DFT results

At the r2SCAN+rVV10//rev-vdW-DF2 level, the reaction N2H4* → 2 NH2* on Ru(0001) precovered with 5.9 NH per nm² (1.02 nm² cell) (remark: the same calculation in rev-vdW-DF2 missed its lab check on clean surfaces' barriers; any barrier to entering the layer is left out) shows a TS energy vs. gas-phase reactant of -1.00 eV. At the rev-vdW-DF2 level, MoO2Cl2* dissociation to MoOCl2* + O* on O/Mo(110) with an initial coverage of 6.2 O atoms/nm² (in-plane cell area 1.12 nm²) (remark: this method missed its lab check on clean surfaces' barriers; the layer rearranges into a higher form than its reference, and a lower one may exist) shows a TS energy vs. gas-phase reactant of -3.24 eV and a transition-state energy relative to that on the clean surface, both referenced to the gas phase of 1.46 eV.